{"formula": "Li3LuI6", "sg": "C2", "case": "Te on I's site", "xc": "r2SCAN+rVV10, against HSE06's band edges", "donor CTL below the CB minimum [eV]": 3.26, "acceptor level above the VBM [eV]": 1.31, "distance of the deepest charge transition level from the closer band edge [eV]": 1.31}
{"formula": "RbYZnTe₃", "sg": "Cmcm", "case": "H interstitial (Hᵢ)", "xc": "r2SCAN+rVV10, against HSE06's band edges", "donor CTL below the CB minimum [eV]": 1.21, "acceptor level above the VBM [eV]": 0.89, "distance of the deepest charge transition level from the closer band edge [eV]": 0.89}
{"formula": "LaLuSe₃", "sg": "Cmcm", "case": "H interstitial (Hᵢ)", "xc": "r2SCAN+rVV10, against HSE06's band edges", "donor CTL below the CB minimum [eV]": 0.21, "acceptor level of interstitial hydrogen above the valence-band maximum [eV]": 0.90, "distance of the deepest charge transition level from the closer band edge [eV]": 0.21}
{"formula": "HgIBr", "sg": "Pmmn", "case": "H interstitial (Hᵢ)", "xc": "r2SCAN+rVV10, against HSE06's band edges", "donor CTL below the CB minimum [eV]": 0.34, "acceptor level of interstitial hydrogen above the valence-band maximum [eV]": 1.61, "distance of the deepest charge transition level from the closer band edge [eV]": 0.34}
{"formula": "CuNbCl₆", "sg": "Cm", "case": "H interstitial (Hᵢ)", "xc": "r2SCAN+rVV10, against HSE06's band edges", "donor CTL below the CB minimum [eV]": 0.72, "acceptor level of interstitial hydrogen above the valence-band maximum [eV]": 2.30, "distance of the deepest charge transition level from the closer band edge [eV]": 0.72}
{"formula": "3R-CuGaO₂", "case": "H interstitial (Hᵢ)", "xc": "r2SCAN, against HSE06's band edges", "donor CTL below the CB minimum [eV]": 1.64, "acceptor level of interstitial hydrogen above the valence-band maximum [eV]": 2.32, "distance of the deepest charge transition level from the closer band edge [eV]": 0.80}
{"formula": "bismuthinite (Bi2S3)", "sg": "Pnma", "case": "interstitial H", "xc": "r2SCAN+rVV10, against HSE06's band edges", "donor CTL below the CB minimum [eV]": 0.29, "acceptor level of interstitial hydrogen above the valence-band maximum [eV]": 1.69, "distance of the deepest charge transition level from the closer band edge [eV]": 0.29}
{"formula": "Cd₂BeTe₃", "sg": "Imm2", "case": "H interstitial (Hᵢ)", "xc": "r2SCAN, against HSE06's band edges", "donor CTL below the CB minimum [eV]": 1.16, "acceptor level of interstitial hydrogen above the valence-band maximum [eV]": 0.90, "distance of the deepest charge transition level from the closer band edge [eV]": 0.90}
{"formula": "PbSiO₃", "sg": "Pnma", "case": "Al-for-Si substitution (AlSi)", "xc": "r2SCAN, against HSE06's band edges", "donor CTL below the CB minimum [eV]": 4.55, "acceptor level above the VBM [eV]": 1.27, "distance of the deepest charge transition level from the closer band edge [eV]": 1.27}
{"formula": "NaMgSb", "sg": "P4/nmm", "case": "interstitial H", "xc": "r2SCAN+rVV10, against HSE06's band edges", "donor CTL below the CB minimum [eV]": 0.94, "acceptor level of interstitial hydrogen above the valence-band maximum [eV]": 0.65, "distance of the deepest charge transition level from the closer band edge [eV]": 0.65}
{"formula": "cubic Cs₂AgSbBr₆", "case": "H interstitial (Hᵢ)", "xc": "r2SCAN+rVV10, against HSE06's band edges", "donor CTL below the CB minimum [eV]": 0.93, "acceptor level above the VBM [eV]": 0.57, "distance of the deepest charge transition level from the closer band edge [eV]": 0.57}
{"formula": "vacancy-ordered double perovskite Rb₂TeBr₆", "sg": "Fm-3m", "case": "H interstitial (Hᵢ)", "xc": "r2SCAN+rVV10, against HSE06's band edges", "donor CTL below the CB minimum [eV]": 0.93, "acceptor level above the VBM [eV]": 2.14, "distance of the deepest charge transition level from the closer band edge [eV]": 0.93}
{"formula": "Ca₃Mg₂Sb₂Te₂", "sg": "R-3m", "case": "H interstitial (Hᵢ)", "xc": "r2SCAN, against HSE06's band edges", "donor CTL below the CB minimum [eV]": 1.01, "acceptor level above the VBM [eV]": 0.76, "distance of the deepest charge transition level from the closer band edge [eV]": 0.76}
{"formula": "Be₂SiS₄", "sg": "I-4", "case": "P-for-S substitution (PS)", "xc": "r2SCAN, against HSE06's band edges", "donor CTL below the CB minimum [eV]": 2.23, "dopant acceptor level above the valence band maximum [eV]": 2.08, "distance of the deepest charge transition level from the closer band edge [eV]": 1.46}
{"formula": "chalcopyrite CuAlS₂", "sg": "I-42d", "case": "P-for-S substitution (PS)", "xc": "r2SCAN+rVV10, against HSE06's band edges", "donor CTL below the CB minimum [eV]": 3.14}
{"formula": "Al₄As₃P", "sg": "P3m1", "case": "H interstitial (Hᵢ)", "xc": "r2SCAN, against HSE06's band edges", "donor CTL below the CB minimum [eV]": 1.38, "acceptor level of interstitial hydrogen above the valence-band maximum [eV]": 0.97, "distance of the deepest charge transition level from the closer band edge [eV]": 0.97}
{"formula": "AgCuI₂", "sg": "P-4m2", "case": "H interstitial (Hᵢ)", "xc": "r2SCAN+rVV10, against HSE06's band edges", "donor CTL below the CB minimum [eV]": 2.30, "acceptor level of interstitial hydrogen above the valence-band maximum [eV]": 1.25, "distance of the deepest charge transition level from the closer band edge [eV]": 1.15}
{"formula": "YCuSe2", "sg": "P21/c", "case": "interstitial H", "xc": "r2SCAN, against HSE06's band edges", "donor CTL below the CB minimum [eV]": 1.05, "acceptor level of interstitial hydrogen above the valence-band maximum [eV]": 0.89, "distance of the deepest charge transition level from the closer band edge [eV]": 0.89}